Simulation summary

With DFT-HSE06, we obtain for perovskite zinc metagermanate in No. 62 a calculated minimum direct energy gap of 3.97 eV. With the study of a defect (r²SCAN+rVV10, against HSE06's band edges, with one trapped carrier's self-interaction removed), we obtain for a silicon dopant on a selenium site (Si_{Se}) in ordered Mg0.4Cd0.6Se in No. 119 a defect formation energy E_f (EF at midgap, most favorable chemical potentials) of 2.71 eV. With r²SCAN+rVV10, we obtain for Ti8O13 in R-3 a ΔHf of -3.2 eV/atom. Calculations on a neutral Cu vacancy in Cu3TaTe4 in P-43m with r²SCAN+rVV10 yield a change in net magnetic moment per vacancy of 0.00 μ_B. With DFT-r2SCAN, we obtain for the (100) surface of Nd3Pd5Sn5 in C2/m (remark: on the Nd side of (100), with the saddle 0.20 eV below the gas) an energy barrier for dissociating gaseous H2O on the surface (r²SCAN) of 0.00 eV. With the study of adsorption in HSE06 (starting from r²SCAN's structures), we obtain for the (010) face of Pr2Pt3 in No. 64 a ΔE_H* (HSE06) of -0.70 eV, an energy of adsorption of CO from the Heyd–Scuseria–Ernzerhof (HSE06) functional of -1.602 eV and a HSE06-calculated ΔE_H* − ΔE_CO* of 0.90 eV. With DFT-PBEsol, we obtain for YTi2Ga4 in I4/mmm a volumetric mass density of 6.41 g/cm3, a decomposition energy (negative if stable) of 13 meV atom⁻¹ and a N(EF) of 0.79 per eV per atom. Calculations on a titanium dopant on a tantalum site (Ti_{Ta}) in CaTa4O11 in No. 182 with r²SCAN, against HSE06's band edges yield a donor CTL below the CB minimum of 3.66 eV, an energy of the defect's acceptor level (E_VBM = 0) of 1.45 eV and a depth ΔE of the deepest defect level from the closer of Ec and Ev of 1.45 eV. Calculations on YAg6Zn6 in No. 71 with DFT-r2SCAN (remark: −1.03 eV and −0.48 eV on other faces) yield a ΔE_H2O* (r2SCAN) of -0.97 eV. Calculations on lithium tellurite in No. 15 with r²SCAN+D4 yield a ΔHf of -1.8 eV/atom. Calculations on Zr2RhCu in No. 11 with r²SCAN+rVV10 yield a volumetric mass density of 8.17 g/cm3, a decomposition energy (negative if stable) of -10 meV atom⁻¹, a crystal binding energy relative to isolated atoms of 5.98 eV/atom and a N(EF) of 0.54 per eV per atom. With r²SCAN+rVV10, we obtain for Pb3SnTe4 in No. 221 a volumetric mass density of 7.72 g/cm3, a decomposition energy (negative if stable) of 5 meV atom⁻¹ and a crystal binding energy relative to isolated atoms of 3.28 eV/atom. Calculations on the (20-1) face of ordered MgGa2SiSb0.125As3.875 in No. 8 with DFT-r2SCAN yield a surface energy σ of 0.7 J m-2. Calculations on the (11-24) surface of delta-AuSn in P63/mmc with RPBE yield a workfunction of 4.4 eV. With r²SCANh, we obtain for Ag2CuPSe4 in No. 82 a ΔHf of -0.2 eV/atom. Calculations on V5Mn6Ga in No. 71 (spin-paired calculation) with DFT-r2SCAN yield a ΔHf of -0.1 eV/atom. Calculations on Cs4PbCl6 in No. 167 with r²SCAN+rVV10 yield a rigidity modulus of 9 GPa and an E of 22 GPa. With DFT-r2SCAN, we obtain for Y2Ti2Co15 in No. 166 a Wulff shape elongation of 1, a degree of flatness of the equilibrium particle shape of 1.02, a fraction of the Wulff shape covered by the predominant {hkl} family of 27 %, a weighted surface energy γ̄ (Wulff shape) of 2.14 J m-2, a formation energy ΔEf for a 5 nm crystallite of 0.090 eV/atom and a sphericity (Wulff construction) of 0.97. With DFT-r2SCAN, we obtain for NiAs-type niobium(II) sulfide a rigidity modulus of 104 GPa and an E of 263 GPa. With DFT-r2SCAN, we obtain for the (100) surface of Hf3Sn2 in P4/mbm a surface energy σ of 1.6 J m-2. Calculations on SrSc15Ge32 in No. 8 with DFT-r2SCAN yield a ΔHf of -0.5 eV/atom. Calculations on Hf2TaRu5B2 in P4/mbm with DFT-r2SCAN yield an adsorption energy E_ads of F at the r2SCAN level of -2.679 eV. With DFT-r2SCAN, we obtain for In36TcTe18Se17 in P3m1 a ΔHf of -0.5 eV/atom. Calculations on the (110) surface of zinc-blende BeS in F-43m with DFT-r2SCAN yield a surface energy σ of 0.7 J m-2.